Simulation summary

1. monoclinic Al₇BN₈ (space group #8), platinum substituting for aluminum (Pt_Al), alloy with ordered site occupancy, 4b crystallographic site with 4 adjacent nitrogen atoms, 1.90 Å away on average: HSE06 nearest-neighbor Pt-N distance (charge state +3) 2.04 Å, off-center displacement of Pt (charge state +3) 0.36 Å, nearest-neighbor Pt-N distance (charge state +1) 2.06 Å, off-center displacement of Pt (charge state +1) 0.48 Å, nearest-neighbor Pt-N distance (charge state 0) 2.07 Å, off-center displacement of Pt (charge state 0) 0.53 Å
2. orthorhombic silicon carbodiimide nitride (Si₂CN₄) (space group #41), platinum interstitial (Ptᵢ): HSE06 nearest-neighbor Pt-N distance (charge state +2) 2.07 Å, nearest-neighbor Pt-C distance (charge state 0) 2.04 Å, nearest-neighbor Pt-C distance (charge state -1) 1.93 Å, nearest-neighbor Pt-C distance (charge state -2) 2.01 Å, nearest-neighbor Pt-C distance (charge state -4) 1.88 Å